1. RuAl in Pm-3m, Sb on Ru's site: RPBE on r²SCAN geometries (remark: not checked against measurements; may not be converged with the cell's size) defect formation energy of dissolved Sb, chemical potentials fixed by bulk Sb and bulk Ru 1.62 eV
2. amorphous InGaZnO_x (In/Ga/Zn molar ratio 5/1/3), O atom (bonded to 2 In and 2 Zn; 3.65 Å from the defect) at an O vacancy holding two H (charge +2; as one H on metal and a hydroxyl; the missing O was bonded to 2 In and 2 Zn; nearest metals In at 1.9 Å, Zn at 2.1 Å, Zn at 2.2 Å, In at 2.6 Å and Zn at 3.7 Å): r2SCAN meta-GGA (remark: not checked against measurements; a learned potential made the glass; without the cell's charged background, about 0.2 eV higher per unit of positive charge; with the core hole its sign may differ) initial-state O 1s core-level binding energy shift relative to the O average in the defect-free film 0.01 eV, ΔEB(O 1s, initial state) with respect to the same site in the defect-free cell 0.07 eV
3. gaseous SiH3(NC4H8), name: (pyrrolidino)silane: binary-encounter-Bethe (BEB) theory on G0W0 levels//ωB97X-D3(BJ) (remark: not checked against measurements) k_ion (Maxwellian electrons, kBT = 2 eV) 4.3e-16 m³/s, k_ion (Maxwellian electrons, kBT = 3 eV) 3.5e-15 m³/s, k_ion (Maxwellian electrons, kBT = 5 eV) 2.3e-14 m³/s, k_ion (Maxwellian electrons, kBT = 10 eV) 1.2e-13 m³/s
4. 6-fold site of α-AlF3(01-12), ligand transfer F* + AlCl(CH3)2 → CH3* + AlFCl(CH3), which hands CH3 to a top Al atom (originally bonded to 6 F; already with 2 CH3 in place of as many F), 1.92 nm² slab cell: r²SCAN+rVV10 (remark: this method missed its lab check on barriers; a higher saddle may lie on the way; a lower path may exist; other bonds change too; the barrier may be largely the molecule's release from another site) activation barrier relative to the adsorbed state 1.11 eV, transition-state energy relative to the separated reactants -1.00 eV, ETS − E_intermediate for the reverse step 0.76 eV, effective barrier including desorption, defined as the largest rise from any state to a later state 2.82 eV
5. reaction Rh(acac)(CO)2* → Rh(acac)(CO)* + CO* on Rh(111) precovered with 7.6 CO per nm², 1.57 nm² cell, acac: acetylacetonate: harmonic transition-state theory on r²SCAN+rVV10//rev-vdW-DF2 (remark: the same calculation in rev-vdW-DF2 missed its lab check on clean surfaces' barriers; the slab's lower magnetic state isn't used; may be too fast, as any rise to the separated fragments isn't counted) log10 of the forward rate coefficient in s⁻¹ at 200 °C 10.4, log10 of the forward rate coefficient in s⁻¹ at 300 °C 10.9, log10 of the forward rate coefficient in s⁻¹ at 400 °C 11.3, common logarithm of the reaction probability per surface collision from the gas phase at 300 °C, layer blocking not included 0.0
6. clean In2O3(111) (bixbyite, space group Ia-3), N atom (bonded to 2 C and Hf, and to In of the surface; one of 2 alike) of intact adsorbed Hf(NMe2)4, coverage 0.56 × 10¹⁴ cm⁻²: HSE06 ΔSCF on r²SCAN+rVV10 geometries (remark: its lab check passed, but had no case like this) BE(N 1s) relative to E_vac of the surface prior to adsorption (single-line experimental calibration) 403.78 eV
7. gaseous MnMe(CO)3, name: tricarbonyl(methyl)manganese: CCSD(T)//ωB97X-D3(BJ) (remark: not checked against measurements; a large triples correction; a ground state's spin is unsure) ionization energy (adiabatic) 6.88 eV
8. non-crystalline In-Zn oxide of metal composition In:Zn = 1:5, Zn atom (bonded to 4 O; 2.90 Å from the defect) at an O vacancy holding two H (charge +2; as one H on metal and a hydroxyl; the missing O was bonded to 4 Zn; nearest metals Zn at 1.7 Å, Zn at 2.0 Å, Zn at 2.2 Å, Zn at 2.6 Å and In at 3.1 Å): r2SCAN meta-GGA (remark: such values missed their lab check; a learned potential made the glass; includes a lasting rearrangement of the glass) ⁶⁷Zn NMR quadrupolar coupling parameter C_Q 30.9 MHz, ηQ 0.61
9. m-HfO2 (001) slab in vacuum (P21/c, 2 cation layers), H2O coverage of 2 per 26 Å² on each side: LDA on r²SCAN+rVV10 geometries (remark: the same calculation in r2SCAN+rVV10 missed its lab check; the bare film is only metastable) integral adsorption energy per H2O, starting from the uncovered film (negative for exothermic uptake) -2.119 eV
10. aqueous conversion of [La(C6H5O7)(OH)(H2O)5]⁻ (square antiprismatic, singlet, ligand bound by 2 carboxyl O, protonated at alcohol O) to [La(C6H5O7)(OH)(H2O)3]⁻ (pentagonal bipyramidal, singlet, ligand bound by 1 alcohol OH and 2 carboxyl O, protonated at coordinated alcohol O), balanced by liquid water; ligand, in any protonation state: citrate: r²SCAN-D4/SMD//B3LYP-D4 with no outer waters (remark: not checked against measurements) standard Gibbs energy change at 25 °C -13.6 kJ/mol
11. WC in P-6m2, (01-12) surface, WC-type structure, 16.1 Å slab, with a stepped cut in a cell of 5.79 × 5.82 Å, on one of the slab's two faces, for the W atom 1.78 Å below the outermost atom: r2SCAN meta-GGA (remark: r2SCAN probably overstates the clean faces' magnetism) Bader charge 1.36 e, minimum W-C distance 2.103 Å
12. HfI4 bound to the Si-terminated (210) face of HfSi (unit cell with b < c < a): rev-vdW-DF2 (remark: this method missed its lab check on binding energies) harmonic-oscillator adsorption free energy at 10 Pa, 200 °C -2.00 eV, harmonic-oscillator adsorption free energy at 10 Pa, 300 °C -1.72 eV, harmonic-oscillator adsorption free energy at 10 Pa, 400 °C -1.44 eV
13. titanium in P63/mmc, Fe_{i} migration: optB86b-vdW on r²SCAN geometries (remark: the same calculation in r2SCAN missed its lab check) E_saddle,max − E_sub 0.66 eV
14. Ga7AlAs8 in F-43m, Ag on Ga's site, an ordered alloy, on the 24g site with 4 As neighbours at a mean 2.46 Å: DD-RSH-CAM (remark: a further charge may be stable) most positive stable charge state 0.00 e, lowest stable charge state q -2 e
15. diamond cubic silicon in Fd-3m, Bi-vacancy pair (BiSi–VSi), charge 0, spin 1/2, about Cs symmetry, nucleus: Si with 3 Si at 2.34 to 2.35 Å and 1 Bi at 2.71 Å, 4.57 Å from the atom with the most spin: HSE06 hybrid DFT (remark: the ground state is unsure; may be spin-contaminated; rough, as it's sensitive to the k-mesh; the isotropic part lacks core polarization) isotropic HFCC of ²⁹Si 37.2 MHz, ²⁹Si dipolar hyperfine coupling T (A∥ = a_iso + 2T) 9.86 MHz
16. aqueous cleavage of the Si-Si bond of Si(OH)-Si at a corner of a ten-atom cage cut from silicon and capped with H, as on a (111) face (a cluster model of silicon) by F⁻ with NH4⁺, explicit solvation by 3 extra waters, 1 molar etchant in preassociated form, associative channel: ωB97M-V/C-PCM//B3LYP-D4 (remark: this method missed its lab check; no saddle was found, so a constrained structure stands in for it) G(TS2) − G(separated reactants) for the Si–Si bond-breaking step at 25 °C 54.5 kJ/mol
17. Mg-doped 4H-SiC (P6₃mc, 1.56% of Si sites substituted, 7.6×10²⁰ cm⁻³), ordered array of neutral impurities on quasi-cubic (k) sites, 4 nearest-neighbor C, pure host's r2SCAN lattice, local symmetry 3m, spin-orbit coupling neglected: r2SCAN meta-GGA (remark: not checked against measurements; another form is close in energy, and other methods may prefer it) total magnetic moment per dopant 2 μ_B, on-site magnetic moment of magnesium 0.05 μ_B, mag. moment on the atoms bonded to Mg 0.67 μ_B
18. Sn–O bond-breaking reaction between HF2⁻ and SnF3-OSi(OH)3 (tin silicate in the cluster approximation) under aqueous conditions, 3 extra explicit H2O, [etchant] = 1 M, incoming ligand coordinates to the metal first: ωB97M-V/SMD//B3LYP-D4 (remark: this method missed its lab check; the metal has fewer neighbors than in many solids, so may react far more easily than its film; the metal may hold too few waters; ωB97M-V's barriers on metals are below measured ones; forms with a further bridge, which can be much lower, were left out) contribution of the gas-phase electronic energy to Δ‡G at T = 25 °C 98.8 kJ/mol, continuum solvation contribution to the Gibbs energy of activation at 25 °C -40.2 kJ/mol, ΔZPE‡ at 25 °C -3.6 kJ/mol, thermal enthalpy correction to ΔG‡ (excluding ZPE) at 25 °C 1.1 kJ/mol, -TΔS term in the Gibbs free energy barrier at 25 °C -3.9 kJ/mol
19. TiSi2(131) surface step SiClOCH(CH3)2(ad) → SiOCH(CH3)2(ad) + Cl(ad) (Strukturbericht C54, Si/Ti-terminated, cell edges a < b < c): rev-vdW-DF2 (remark: this method missed its lab check; no saddle, and the path may rise further) energy barrier of the proposed pathway from the adsorbed reactant 0.04 eV
20. the reaction HCN* → CH* + N* on Si-terminated NbSi2(10-12) precovered with 2.0 N per nm², 1.53 nm² cell: r²SCAN+rVV10//rev-vdW-DF2 (remark: not checked against measurements; the surface itself rearranges; the search may have missed a lower arrangement of the layer) reaction energy at infinite separation of the adsorbed species -0.93 eV
21. activated complex in the gas-phase addition reaction between RuOF4 and HI that gives Ru(OH)F4I, singlet PES: ωB97X-D3(BJ) (remark: spin-contaminated) magnitude of the imaginary vibrational frequency 1509 cm-1, sum of Hirshfeld charges on the atoms of the first reactant -0.20 e, magnitude of the net spin population on the first reactant's atoms 0.00
22. non-crystalline In-Ga oxide of metal composition In:Ga = 1:2, O atom (bonded to 3 In and 1 Ga; 3.68 Å from the defect) at an O vacancy holding two H (charge +2; as one H on metal and a hydroxyl; the missing O was bonded to 3 Ga; nearest metals Ga at 1.8 Å, Ga at 2.3 Å, Ga at 2.7 Å, Ga at 3.0 Å and Ga at 3.0 Å): HSE06 on r²SCAN geometries (remark: such values missed their lab check; a learned potential made the glass) ¹⁷O quadrupole coupling C_Q (eQV_zz/h) 1.97 MHz
23. Si2H6* → 2 SiH3* on Si-terminated Mo3Si(110) with 17.7 nm⁻² of preadsorbed F, slab cell with a surface area of 1.35 nm²: RPBE//rev-vdW-DF2 (remark: not checked against measurements; the surface itself rearranges; it may split as it lands; the layer rearranges into a higher form than its reference, and a lower one may exist) reaction energy at infinite separation of the adsorbed species 3.82 eV
24. amorphous InGaZnO_x (In/Ga/Zn molar ratio 3/2/1), O atom (bonded to 3 In; 3.43 Å from the defect) at an O vacancy (charge +2; the missing O was bonded to 1 In, 2 Ga and 1 Zn; nearest metals In at 2.3 Å, Zn at 2.4 Å, Ga at 2.6 Å, Ga at 2.7 Å and Ga at 3.1 Å): r2SCAN meta-GGA (remark: not checked against measurements; a learned potential made the glass; without the cell's charged background, about 0.2 eV higher per unit of positive charge; with the core hole its sign may differ) initial-state O 1s core-level binding energy shift relative to the O average in the defect-free film -0.50 eV, ΔEB(O 1s, initial state) with respect to the same site in the defect-free cell 0.14 eV
25. amorphous In-Ga-Zn oxide (In:Ga:Zn = 1:3:2), Zn atom (bonded to 5 O; 3.99 Å from the defect) at an O vacancy (charge 0; the missing O was bonded to 2 Ga and 1 Zn; nearest metals Ga at 1.5 Å, Ga at 1.5 Å, Zn at 2.0 Å, Ga at 2.9 Å and Zn at 3.5 Å): LAK on r²SCAN geometries (remark: such values missed their lab check; a learned potential made the glass) ⁶⁷Zn NMR quadrupolar coupling parameter C_Q 20.9 MHz
26. tetragonal strontium titanium oxide, Os at the Ti position (OsTi), charge +2, spin 1, about C1 symmetry, nucleus: Os with 6 O at 1.87 to 1.96 Å, part of the defect and with the most spin: HSE06 hybrid DFT (remark: transition-metal guests' couplings missed their lab check; much of the isotropic part may be the PAW potential's error; the PAW potential made test molecules' isotropic parts too large; some of the distortion may be the host's own; the orbital term is left out, and may be large; the isotropic part lacks core polarization; in a test radical the isotropic part was over 25% off the all-electron value) principal ¹⁸⁹Os hyperfine coupling constant (smallest in magnitude) -247 MHz, intermediate-magnitude principal value of the ¹⁸⁹Os hyperfine tensor -361 MHz, largest-magnitude principal value of A(¹⁸⁹Os) -361 MHz
27. wurtzite CdSe in P63mc, Mn on Cd's site: r²SCAN+rVV10 unpaired electron count at charge 0 5, Mn local moment for q = 0 (PAW sphere) 4.37 μ_B
28. osmium monosilicide in Pm-3m, freestanding 0.83 nm thick membrane with (110) surface orientation, made, number of atomic layers: 4, T: 300 K, transport axis: [1-10]: r2SCAN meta-GGA (remark: not checked against measurements) ballistic conductance divided by width (Gb/W) 6.65 G₀/nm, ballistic conductance normalised to cross-sectional area 0.619 ×10¹⁵ S/m², Sharvin conductance per unit area relative to the bulk value 1.36, electrical conductivity normalized to the bulk value for the same constant relaxation time 0.801
29. Ge(100)-(2×1), with one H on each dimer atom, after adsorbing 1.6 O per nm², reaction H2O(g) → O(surface) + H2(g), 1.28 nm² cell: rev-vdW-DF2//r²SCAN+rVV10 (remark: r2SCAN+rVV10 missed its lab check on metals; a rebuilt layer, which a real surface needn't reach) avg. reaction energy, zero to current coverage -0.10 eV
30. cubic Y2O3 in Ia-3, Ca on Y's site next to Ge on Y's site, charge +1, spin 1/2, on the Y site with 6 O at a mean 2.28 Å and the Y site with 6 O at a mean 2.28 Å, about C1 symmetry, nucleus: Ge with 4 O at 1.79 to 1.82 Å, part of the defect, 2.93 Å from the atom with the most spin: HSE06 hybrid DFT (remark: the isotropic part lacks core polarization) smallest-magnitude principal value of the ⁷³Ge hyperfine tensor 0.91 MHz, ⁷³Ge hyperfine principal value A2 (ordered by magnitude) 0.96 MHz, principal component of A(⁷³Ge) with the largest absolute value 1.07 MHz
31. amorphous InGaZnO_x (In/Ga/Zn molar ratio 10/1/1), Ga atom (bonded to 5 O; 2.96 Å from the defect) at an O vacancy holding two H (charge 0; as two H on metals; the missing O was bonded to 2 Ga and 1 Zn; nearest metals Ga at 1.6 Å, Ga at 2.1 Å, Zn at 2.1 Å, Ga at 3.2 Å and In at 3.5 Å): r2SCAN meta-GGA (remark: not checked against measurements; a learned potential made the glass; includes a lasting rearrangement of the glass; with the core hole its sign may differ) initial-state Ga 1s core-level binding energy shift relative to the Ga average in the defect-free film -0.03 eV, ΔEB(Ga 1s, initial state) with respect to the same site in the defect-free cell -0.17 eV
32. a shorted capacitor of polar (Pca21) HfO2 (111) between Ru(0001) electrodes, 6 cation planes thick, hcp Ru strained to fit the film, abrupt single-domain model, polarization counted from cubic fluorite, polarized from bottom to top, with one O vacancy just under cation plane 6 from the bottom (by its place in the cubic fluorite), on a site that is threefold in the bulk, one per 45 Å², neutral cell: PBEsol on r²SCAN+rVV10 geometries (remark: not checked against measurements) ΔE_vac (ref. O2, 0 K, uncorrected) 4.82 eV